First-principles data

Task: estimate the PBEsol ΔSCF on r²SCAN+rVV10 geometries result for a surface O atom (bonded to 2 Zn, and to C of the adsorbate; 0.8 Å below the adsorbate-free surface's top heavy atom) beside intact adsorbed hexafluorobutadiene on clean amorphous InGaZnO4 surface (coverage 0.86 per nm²) (remark: its lab check passed, but had no case like this; one small patch, and a learned potential made the glass; a bond of the surface opens).
Answer: O 1s binding energy (referenced to the vacuum level of the adsorbate-free surface, calibrated to one measured line) 538.45 eV and O 1s chemical shift referenced to the substrate's own O 1s line 2.36 eV